Crystal  Symmetry  System  Method  Remark  Result
Tl2Te3  Immm  -  r2SCAN+rVV10  -  magnetic moment per atom 0.0 μB per atom
Be2Hf  P6/mmm  -  PBE  -  magnetic moment per atom 0.0 μB per atom
LaRh2SiSn  P4/nmm  -  r2SCAN  -  elastic shear modulus 48 GPa; modulus of elasticity 129 GPa
K6TcAs4  P63mc  double counting: following, kelvin: 600  PBEsol+DMFT at 600 K, paramagnetic  -  computed energy gap of the paramagnetic state from dynamical mean-field theory 0.0 eV; mass enhancement m*/m from DFT+DMFT 1.3; coefficient of the T-linear electronic heat capacity per formula unit in DMFT 36.7 mJ/(mol K²); maximum persistent local moment μ_loc (one Cartesian component, paramagnetic DMFT) 0.7 μ_B; largest instantaneous local magnetic moment along one axis from DMFT 1.84 μ_B
Rh5Sm  P6/mmm  -  PBE  4f moments left out  magnetic moment per atom 0.0 μB per atom
KMgGeS3  Cm  -  r2SCAN  -  magnetic moment per atom 0.0 μB per atom
TlFeCl3 (thallium iron trichloride)  C2/c  -  r2SCAN+U+rVV10  -  magnetic moment per atom 0.0 μB per atom
DyLiTe2  P2/m  -  PBEsol  -  PBEsol band gap excluding f states (at the Hubbard-I valence) 0.9 eV